Calculated properties

| compound | symmetry | method | remark | result |
|---|---|---|---|---|
| Th4GeAsS2 | P2/m, No. 10 | r2SCAN+rVV10 | - | absolute value of the nuclear quadrupole coupling constant of arsenic 6.30 MHz; max. NQR freq. (As) 3.44 MHz |
| NaNdO2 | I41/amd | HSE06 | 4f levels left out | calculated minimum vertical gap between the valence and conduction bands 4.97 eV |
| V-Co-Ir compound VCoIr | P63/mmc, No. 194 | r2SCAN | - | avg. Bader charge (V) 1.24 e; avg. Bader charge (Co) -0.16 e; avg. Bader charge (Ir) -1.08 e |
| RaPd2S4 | P21/m | r2SCAN shifted to the HSE06 gap | - | long-wavelength limit of the optical refractive index n_∞ 2.85; ε_∞ 8.13; index of refraction n for 589 nm light 3.52; zero-frequency electronic birefringence Δn(0) 0.186; refractive-index anisotropy at 589 nm 0.547; absorption threshold for vertical transitions at α = 1 μm⁻¹ 2.09 eV |
| V-Fe-Al compound V2FeAl | I4/mmm, No. 139 | r2SCAN | - | avg. spin mag. moment per Fe (own + induced) 2.28 μ_B |
| Ba2Cd2As2O | P63/mmc, No. 194 | r2SCAN | - | electronic band gap at the r2SCAN level without SOC 0.76 eV |
| Mg2SiO4 | Fddd, No. 70 | r2SCAN | - | Bader volume averaged over Mg sites 5.1 Å3; Bader volume averaged over Si sites 2.7 Å3; Bader volume averaged over O sites 15.0 Å3 |
| VPd6Zn | P4/mmm | r2SCAN | - | E_f -0.3 eV/atom |
| strontium platinum indium antimonide (SrPt2InSb) | P21/m, No. 11 | r2SCAN | - | Bader volume averaged over Sr sites 19.1 Å3; Bader volume averaged over Pt sites 26.6 Å3; Bader volume averaged over In sites 20.9 Å3; Bader volume averaged over Sb sites 22.7 Å3 |
| C24H12Br2F8N6O2 | P-1, No. 2 | r2SCAN+rVV10 | - | distance between the nearest hydrogen and oxygen atoms 1.02 angstrom; distance between the nearest carbon and hydrogen atoms 1.08 angstrom; NN N–N separation 1.26 angstrom; distance between the nearest carbon and nitrogen atoms 1.28 angstrom; distance between the nearest carbon and fluorine atoms 1.33 angstrom; NN C–C separation 1.38 angstrom |
| rhodium niobium oxide (RhNbO4) | P2/c, No. 13 | r2SCAN shifted to the HSE06 gap | - | long-wavelength limit of the optical refractive index n_∞ 2.68; ε_∞ 7.17; index of refraction n for 589 nm light 2.93; zero-frequency electronic birefringence Δn(0) 0.091; refractive-index anisotropy at 589 nm 0.142; absorption threshold for vertical transitions at α = 1 μm⁻¹ 2.49 eV |
| calcium cobalt ruthenium germanide (Ca2CoRu3Ge4) | P-4m2, No. 115 | r2SCAN | - | calculated energy gap 0.0 eV |